With GW (G₀W₀@PBEsol), we obtain for Cs2AlGaS4 in C2 ((001)-plane biaxial strain: -2.4%) a calculated band gap of 5.02 eV.
With GW (G₀W₀@PBE), we obtain for diamond (C) a calculated band gap of 5.56 eV. Experiment gives it a band gap of 5.33 eV (diamond).
With DFT-PBEsol, we obtain for Sr2Cu3O4Br2 in I4/mmm (uniaxial strain ∥ [001]: +0.5%) a calculated band gap of 0.00 eV.
With hybrid DFT (HSE06), we obtain for InMnO3 in P6_3/mmc (-2.4% (0001) biaxial strain, out-of-plane dimension fixed) (remark: not the ground state) a calculated band gap of 0.00 eV.
With hybrid DFT (HSE06), we obtain for ScGa2AlSe6 in R3 a calculated band gap of 1.50 eV.
With LAK, we obtain for Mn6TaPtN2 in P4/mmm a calculated band gap of 0.00 eV.
With DFT-PBEsol, we obtain for ordered Mg0.75Cd0.25F2 in P2/m a calculated band gap of 4.65 eV.
With DFT-PBE, we obtain for LuAlSe3 in C2/m a calculated band gap of 1.25 eV.
Calculations on ordered Co2Ge0.5Si0.5 in C2/m (in the Pt4GeSi lattice) with DFT-PBE yield a calculated band gap of 0.00 eV.
Calculations on NaLaSn2O6 in Fm-3m (pressure: 2.5 GPa) with DFT-PBE yield a calculated band gap of 1.51 eV.
With DFT-PBEsol, we obtain for ordered Sc0.625Al0.375N in P-6m2 (P-6m2 atomic arrangement with 25% mixed pairs) a calculated band gap of 1.16 eV.
Calculations on ZrTi3Si8 in C222 (-1% uniaxial strain along [100]) with DFT-PBEsol yield a calculated band gap of 0.00 eV.
Calculations on Zn2STe in P3m1 with GW (G₀W₀@PBE) yield a calculated band gap of 1.14 eV. Measurements on ZnS0.5Te0.5 (alloy) find a band gap of 2.36 eV.
Calculations on cubic PbTiO3 in Pm-3m with B3LYP yield a calculated band gap of 3.12 eV.
Calculations on Sn2SeTe3 in P-6m2 with DFT (LDA) yield a calculated band gap of 0.00 eV.
With LAK, we obtain for Zr2CSi in Pmmn (pressure: 4.5 GPa) a calculated band gap of 0.00 eV.
With DFT (r2SCAN), we obtain for CuAu-ordered GaAlN2 in P-4m2 (-1% uniaxial strain along [001]) a calculated band gap of 3.40 eV.
With AM05, we obtain for Co4Ni3Cu in Pmmm (pressure: 4 GPa) a calculated band gap of 0.00 eV.
With DFT (r2SCAN), we obtain for CsSbP2O8 in P-3 (uniaxial strain ∥ [0001]: -1.6%) a calculated band gap of 3.71 eV.
With optB88-vdW, we obtain for MoReS2Se2 in P-6m2 ((0001)-plane biaxial strain: +2.4%) a calculated band gap of 0.00 eV.
With HSE06@PBE, we obtain for SnHf3O8 in P3m1 ((10-10)-plane biaxial strain: -2%) a calculated band gap of 5.56 eV.
Calculations on Ba3HfTi2O9 in P4mm (uniaxial strain ∥ [001]: -1%) with r2SCANh yield a calculated band gap of 2.96 eV.
Calculations on CuAu-ordered GaP0.5As0.5 with GW (G₀W₀@PBE) yield a calculated band gap of 1.31 eV. When GaP0.5As0.5 (alloy, F-43m) is measured, the band gap is 2.05 eV.
Calculations on ZrSn2S3Se3 in Cm with rev-vdW-DF2 yield a calculated band gap of 0.23 eV.
With DFT (LDA), we obtain for Ta2VC3 in P-3m1 a calculated band gap of 0.00 eV.
With GW (G₀W₀@PBE), we obtain for TiGe in F-43m (remark: doubtful: the step to a band edge, which was taken from another method's bands, may not hold here) a calculated band gap of 0.37 eV.
With GW (G₀W₀@PBE), we obtain for 1T-HfS2 in P-3m1 (-1% biaxial strain in the (0001) plane) a calculated band gap of 1.69 eV. Experimentally, unstrained HfS2 (P-3m1) has a band gap of 1.96 eV.
With GW (G₀W₀@PBE), we obtain for GeHfO4 in Cmmm a calculated band gap of 3.06 eV.
Calculations on KCo2Zn9 in P6/mmm with LDA (VWN) yield a calculated band gap of 0.00 eV.
Calculations on Cd8Se2Te3S3 in Pm with DFT-PBE yield a calculated band gap of 0.38 eV.
Calculations on inverse perovskite Ca3PbO (uniaxial [110] strain of +2%, laterally clamped) with AM05 yield a calculated band gap of 0.00 eV.
With DFT (LDA), we obtain for Hf2P3I3 in Pm (+1.6% biaxial strain in the (001) plane, other dimensions held) a calculated band gap of 0.00 eV.